DFT results

Within r2SCAN meta-GGA, interstitial C at the coincidence interface of RuAl(110) with O-terminated α-quartz SiO2(0001) (most stable interstitial site that displaces no host atom, one solute atom per 1.26 nm², matched at 10:6 surface cells, rotated by 0°, SiO2 strained by 1.1% and -1%) (remark: not checked against measurements; an idealized interface, with no sites tried inside the SiO2; the partner has distorted; may not be fully relaxed; the host has moments that may be an artifact; the interface was relaxed in a higher electronic state) is found to have a solute segregation energy from a bulk interstitial position in RuAl (negative for binding) of -0.65 eV.